When adsorbed Ni(CH$_2$CHCH$_2$)$_2$ on Si-terminated NiSi$_2$(111) carrying 15.6 pre-adsorbed Ni per nm² (in-plane cell area 1.15 nm²) is calculated with rev-vdW-DF2 (remark: an adsorbed state may be short-lived), the shortest bond from adsorbate Ni to surface Ni is 2.41 Å, the shortest bond from adsorbate Ni to surface Si is 2.61 Å, the shortest bond from adsorbate C to surface Ni is 2.03 Å, the longest C-C bond length within the adsorbate is 1.48 Å, the longest Ni-C bond length within the adsorbate is 2.20 Å and the Ni-H bond length within the adsorbate is 1.77 Å.

We ran r²SCAN on a Zn atom (bonded to 5 O; 3.71 Å from the defect) at an O vacancy holding one H (charge -1; as H on metal; the missing O was bonded to 4 In; nearest metals In at 1.9 Å, In at 2.0 Å, In at 2.3 Å, In at 2.9 Å and Zn at 3.7 Å) in In-Zn-O in the amorphous phase (In:Zn at. ratio 5:1) (remark: such values missed their lab check; a learned potential made the glass; it may ionize in a larger cell; metals trap two of the electrons, and in HSE06 such forms are almost never as stable as charge +1; the sign means little, as η is near 1) and found that its quadrupole coupling C_Q of ⁶⁷Zn is 17.2 MHz and its field-gradient asymmetry η is 0.95.